Computed values

* Au1 Pt3 (space group R-3m): r²SCAN, from the Fermi surface direction-averaged plasma frequency 6.81 eV
* L12 FePd3 (space group Pm-3m): r2SCAN net magnetic moment μ 1.1 μ_B/atom [lab value: saturation moment per atom = 1.09 μB (Cu3Au type, 0 K, ordered state)]
* β-Nb2N (space group P-31m): PBEsol resistivity ρ at 300 K 26 μΩ cm [lab value: Nb2N (phase not stated): resistivity = 142 μΩ cm (293 K)]
* Ga3 Ni12 Sn1 (space group Im-3m): r2SCAN heat of formation -0.2 eV/atom
* Ag2 Br2 Cl2 Zn1(110) slab (space group Pmn2_1): r²SCAN+rVV10 ionization potential 7.0 eV
* Hf7SiO16 (space group P1): PBE0 computed VBM–CBM gap 6.8 eV
* BaSb2O(BO3)2 (space group P21/m), no spin: r2SCAN heat of formation -2.2 eV/atom
* In1 Sb1 Se1 (space group Pm): r²SCAN's bands fitted to HSE06's (with spin-orbit coupling) electronic band gap used (HSE06 hybrid functional, spin-orbit effects included) 1.30 eV
* Ag1 O4 Ru1(112) slab (space group I4_1/a): r2SCAN E_vac − EF 5.9 eV
* K1 Pb4 S5 (space group C2/m): r²SCAN+rVV10 net magnetic moment μ 0.0 μ_B/atom
* Ir1 O1 Ti3 (space group Cmcm): r²SCAN, for the best-conducting or the mean polarisation (remark: above a zero of ε1 at 0.74 eV that is too damped to count) lowest plasmon excitation energy (polarization-averaged or polarized along the best-conducting direction) 9.07 eV
* BaTi2O5 (space group C2): HSE06 computed smallest direct band-gap energy Eg,dir 4.18 eV